Simulation summary

MoO₂Cl₂ on the fluorinated MgO(111) surface (bridging F, 13.1 per nm²), undissociated, 1.09 molecules/nm²
functional: r2SCAN+rVV10
minimum non-bonding separation of adsorbate Mo from surface F: 3.28 Å
maximum change in Mo–O bond length upon adsorption: 0.003 Å
maximum change in Mo–Cl bond length upon adsorption: 0.000 Å